Computed values

At the DFT-PBE level, ordered AlP₀.₅As₀.₅ [No. 160] ((0001) biaxial strain, ε = +2.4%) shows a cell length a of 4.067 Å, a lattice parameter c of 19.24 Å, a mass density of 2.889 g/cm³, a ⟨dNN⟩ of 2.428 Å, a minimum first-shell coordination distance d_min of As of 2.481 Å and a d_max from As to its first coordination shell of 2.489 Å.
According to WC, In₂BP₂As [No. 44] (remark: doubtful: the gap is so narrow that the bands may be inverted) has a mh* (harmonic average over directions) of 0.108 m₀.
At the PBE+D3(BJ) level, Zn₂AsBr [No. 3] shows a heat of formation of -0.36 eV/atom.
At the DFT-PBE level, ordered BaZr₀.₅Ti₀.₅O₃ [No. 25] ((001) biaxial strain, ε = -1.5%) shows a d_max from O to its first coordination shell of 2.212 Å and an out-of-plane strain ε⊥ for the (001) orientation of 1.508 %.
According to DFT (LDA), ordered CdS₀.₅Se₀.₅ [No. 38] (remark: doubtful) has a density of electronic states g(E) within roughly 0.2 eV on either side of the Fermi level of 0.071 states/eV per atom.
According to DFT-PBE, ZrSc₂GeO₇ [No. 36] has a mass density of 4.520 g/cm³, a ⟨dNN⟩ of 1.955 Å, a cell length a of 3.527 Å, a unit-cell edge length b of 28.93 Å, a lattice parameter c of 5.268 Å and an average nearest-neighbor distance at the 5-coordinate Zr site of 2.077 Å.
At the DFT-PBEsol level, vacancy-ordered double perovskite TiK₂Cl₆ shows a lowest optical phonon frequency at Γ (imaginary shown as negative) of -25.69 cm⁻¹, an average ε∞ of 3.566, a long-wavelength refractive index n∞ averaged over polarisation directions of 1.889 and an extraordinary minus ordinary refractive index of 0.000.
According to DFT-PBE, ZrCu [No. 221] ((111) biaxial strain, ε = -1%) (remark: doubtful: the average over energy may be far from the value at the Fermi level itself, and can even change the other way) has a density of electronic states g(E) within roughly 0.2 eV on either side of the Fermi level of 1.359 states/eV per atom.
At the DFT-PBE level, Zr₂HfC₃ [No. 164] (in the HfTa₂C₃ lattice) shows a (ρλ)_c of 28.20 10⁻¹⁶ Ω m².
At the DFT-PBE level, L10 PtCo [No. 123] (FM state) shows a direction-averaged ρλ of 6.257 10⁻¹⁶ Ω m², an ab-plane ρ × λ of 5.876 10⁻¹⁶ Ω m² and a (ρλ)_c of 7.190 10⁻¹⁶ Ω m².
At the DFT-PBEsol level, Sn2Cd2Se3Te [P4/mmm] shows a heat of formation of -0.39 eV/atom.
According to DFT-PBEsol, Cu2InAlO4 [C2/m] (remark: doubtful) has a mh* (harmonic average over directions) of 3.041 m₀.
According to MACE-MPA-0 (machine-learned potential), Ca₂Mg₄AsBi₃ [No. 8] has a lowest optical phonon frequency at Γ (imaginary shown as negative) of 41.22 cm⁻¹.
At the SCAN level, MoHfN₂ [No. 187] shows a density of electronic states g(E) within roughly 0.2 eV on either side of the Fermi level of 0.227 states/eV per atom and a Fermi-surface average of vF of 2.231 10⁵ m/s.
At the revTPSS level, ScCd2 [P6/mmm] (at 3 GPa) shows a density of electronic states g(E) within roughly 0.2 eV on either side of the Fermi level of 0.732 states/eV per atom and a Fermi-surface average of vF of 4.953 10⁵ m/s.
In experiments on RbMnF3 (Pm-3m), the bulk modulus is 67.5 GPa (perovskite, 300 K, adiabatic, ultrasonic pulse). At the PET-OMat-S (machine-learned potential) level, perovskite RbMnF3 [Pm-3m] shows an incompressibility of 60 GPa.
Experimentally, AlSb (zincblende, F-43m) has a formation enthalpy of -50.4 kJ/mol (298.15 K). At the DFT-r2SCAN level, AlSb [No. 63] shows a heat of formation of 0.00 eV/atom.
According to PW91, GaScO₃ [No. 161] has a theoretical VBM–CBM gap of 3.63 eV.
According to DFT-PBE, HfZrGeTiO₈ [No. 82] has a volume per atom of 10.8 Å3/atom.
According to DFT-PBEsol, ordered In₀.₂₅Sc₀.₂₅Al₀.₅N [No. 111] has a heat of formation of -1.08 eV/atom.
At the DFT-PBE level, SiGe [R3m] shows a lowest optical phonon frequency at Γ (imaginary shown as negative) of 87.12 cm⁻¹.
According to DFT-r2SCAN, Ga3As2Sb [Cm] (on the lattice of In3As2Sb) has a ⟨dNN⟩ of 2.657 Å and an average nearest-neighbor distance at the 4-coordinate Ga site of 2.713 Å.
At the DFT-PBE level, SnTiPb₂O₆ [No. 123] (in the Ca₂TiSnO₆ lattice) shows a ⟨dNN⟩ of 2.122 Å and an average nearest-neighbor distance at the 12-coordinate Pb site of 2.811 Å.
At the DFT-PBEsol level, Au3Cu [Pm-3m] (-1% uniaxial strain along [001]) (remark: without LO-TO splitting) shows an ω_max(Γ) of 169 cm⁻¹.
According to DFT-PBE, Cd2MgS2Se [P3m1] has a heat of formation of -0.86 eV/atom.
At the PET-OMat-S (machine-learned potential) level, TaNbCo6 [P4/mmm] shows a volume per atom of 12.1 Å3/atom.
At the PBE+D3(BJ) level, Ga2TeSe [P-3m1] (+0.75% uniaxial strain along [1-100]) shows a lowest optical phonon frequency at Γ (imaginary shown as negative) of 19.42 cm⁻¹.
According to DFT-PBE, ordered Zr₀.₅Ti₀.₅Ge [No. 166] (+1.6% [0001] uniaxial strain) has a density of electronic states g(E) within roughly 0.2 eV on either side of the Fermi level of 0.290 states/eV per atom, a Fermi-surface average of vF of 3.760 10⁵ m/s, an E_strained − E_unstrained of 0.674 meV atom⁻¹ and an axial stress under uniaxial loading (tensile positive) of 0.650 GPa.
At the PET-MAD-S 1.6 (machine-learned potential) level, ordered Sn₀.₅Si₂.₅Ge₂C [No. 8] shows a lowest optical phonon frequency at Γ (imaginary shown as negative) of 89.38 cm⁻¹.
According to DFT-PBEsol, NiPtFeMn [No. 25] ((001) biaxial strain, ε = -0.5%) has a total magnetic moment per atom of 0.00 Bohr magnetons per atom.
At the DFT-r2SCAN level, Sc₂GeHfO₇ [No. 8] shows a conduction-band effective mass of 1.74 m₀.
According to PET-OMAD-S (machine-learned potential), fluorite-type NiSi₂ (-2.4% [001] uniaxial strain) has an E_strained − E_unstrained of 2.974 meV atom⁻¹ and an axial stress under uniaxial loading (tensile positive) of -3.052 GPa.